{"compound": "(010)-oriented SrVO3 surface", "space_group": "No. 11", "system": "5.9 Å thick film", "method": "HSEsol", "largest spin moment on one atom [μB]": 0.800}
{"compound": "ZrS2", "space_group": "C2/m", "system": "neutral S vacancy (site 2 of 3), 36-atom cell", "method": "DFT-LDA", "largest spin moment on one atom [μB]": 0.000}
{"compound": "(001)-oriented MnSe2O5 surface", "space_group": "No. 15", "system": "12.7 Å thick film", "method": "GGA-PBEsol", "largest spin moment on one atom [μB]": 4.240}
{"compound": "VSnS2Se2", "space_group": "No. 164", "method": "HSE03", "largest spin moment on one atom [μB]": 1.356}
{"compound": "Rb2LiCrBr6", "space_group": "No. 164", "method": "r²SCAN+rVV10", "largest spin moment on one atom [μB]": 2.945}
{"compound": "(100)-oriented Fe5O8 surface", "space_group": "No. 12", "system": "4.8 Å thick film", "method": "HSE", "largest spin moment on one atom [μB]": 3.825}
{"compound": "Cs2NpBr6", "space_group": "Fm-3m", "method": "vdW-DF2", "remark": "not the ground state", "largest spin moment on one atom [μB]": 3.215}
{"compound": "thortveitite-type cobalt pyroarsenate", "method": "r²SCAN", "largest spin moment on one atom [μB]": 2.676}